{"formula": "K2NiF4-type Ba2RuO4", "case": "(001)-oriented surface, 13.3 Å film", "xc": "GGA-PBE", "work function [eV]": 1.9}
{"formula": "Co2Si-type dinickel germanide", "case": "(010)-oriented surface, 3.8 Å film", "xc": "LDA", "work function [eV]": 5.0}
{"formula": "cubic MnPtSb", "sg": "F-43m", "case": "(110)-oriented surface, 10.9 Å film", "xc": "GGA-PBEsol", "work function [eV]": 4.6}
{"formula": "Ni2GaAs", "sg": "Pmc21", "case": "(010) surface, 11.4 Å film", "xc": "GGA-PBEsol", "work function [eV]": 4.6}